Calculated properties

With DFT-PBEsol, we obtain for At1 P1 Sr2 (space group R-3m, rhombohedral) a polycrystalline shear modulus in the Voigt-Reuss-Hill approximation of 18.72 GPa, an E_VRH of 46.74 GPa, a C11 of 61.70 GPa, a C12 of 17.51 GPa, a C13 of 18.85 GPa and a C33 of 46.92 GPa.
With r²SCAN+D3(BJ), we obtain for F_O (site 1 of 4) in lanthanum lutetium niobium oxide LaLuNb2O8 (space group P2, monoclinic) (1 in 16) a net spin magnetic moment per cell of 1 μB and a max. atomic spin moment m_s of 0.353 μB.
With DFT-HSE06, we obtain for the (010) surface of Cu2HgSiS3Se (space group Cm) (15.5 Å film) an E_surf of 0.39 J/m2.
With SOGGA, we obtain for a (110)-oriented film of Mg-Cu compound MgCu5 (about 10 Å thick ({311} on the underlying cubic axes)) an E_vac − E_F of 4.45 eV.